crystal, symmetry, system, functional, remark, result
Cs3ReO5, Cmcm, -, HSE06, -, calculated largest energy gap near the Fermi level 4.192 eV; calculated electronic gap between occupied and empty levels 4.192 eV
YRh2Zn4, P42/mnm, "(100) facet, thickness t = 7.4 Å", HSE06, -, calculated band gap 0.00 eV
Ag9Cu, P4/m, "(110) surface, 13.5 Å film", HISS, doubtful: it includes the strain energy of another functional's geometry, γ_surf 1.02 J m⁻²
NbW2ReSe8, Imm2, "neutral missing Se atom (V_Se) (site 4 of 4), 24-atom simulation cell, with respect to the elemental phases", rev-vdW-DF2, doubtful: it includes the strain energy of another functional's geometry, E_form 2.81 eV
InGaSe2, P3m1, "sheet, 1 layer", rev-vdW-DF2, -, calculated direct band gap 1.524 eV
Na2YInI6, R3, "neutral In-on-Na antisite (site 1 of 2), 30-atom cell, from the pure elements", PBEsol, -, E_form 1.81 eV
CaS2C2O6F6, R-3, "sheet, 1 layer", r2SCAN+D4, -, E_vac − E_CBM 0.95 eV
ScFeAl2, P4/mmm, -, PBEsol, doubtful: it relaxed to a cell whose proportions differ from the given one's by over 8%, lowest Γ-point phonon frequency excluding acoustic modes (imaginary reported as negative) 181.2 cm^-1